[r2SCAN+rVV10] anatase-type SnO2 [I41/amd, #141]: total magnetic moment per atom = 0.00 μB per atom
[DFT-r2SCAN] LaPbO2Cl [Cmcm, #63] (remark: without LO-TO splitting): ω_max(Γ) = 536 1/cm